Crystal, Method, Result
orthorhombic LaBCO, r²SCAN, highest magnetic moment on any atom 0.42 μ_B; magnetization 0.00 T; abs(P(EF)) 0.0 %; energy of the lowest non-ferromagnetic order relative to the ferromagnetic state -27 meV per magnetic atom
cubic perovskite potassium vanadium trifluoride, PBE, highest magnetic moment on any atom 2.20 μ_B; magnetization 0.00 T; energy of the lowest non-ferromagnetic order relative to the ferromagnetic state -63 meV per magnetic atom